Within HSE06, the PdNiGe (101̄0) surface (P6̄2m, #189) (10.8-Å-thick slab) (remark: doubtful: it includes the strain energy of another functional's geometry) is found to have an E_surf of 1.63 J/m2.
Within r2SCAN, the (11-20) surface of NiSnBi (R-3m) (8.5 Å film) is found to have an E_surf of 0.74 J/m2.
Within EAM (force field), the NiCuAl₂ (112̄0) surface (R3m, #160) (4.1-Å-thick slab) is found to have an E_surf of 1.45 J/m2.
Within r2SCAN, the Al (001) surface (P4₁32, #213) (6.9-Å-thick slab) is found to have an E_surf of 0.94 J/m2. When Al (Fm-3m) is measured, the mean surface energy is 0.98 J/m² (crystal-vapor).